{"compound": "PtPd2NiSi4", "space_group": "Pm", "system": "neutral Pd-on-Pt antisite (site 1 of 2), 32-atom cell, from the pure elements", "method": "PET-OMAD-S (machine-learned potential)", "formation energy [eV]": 0.27}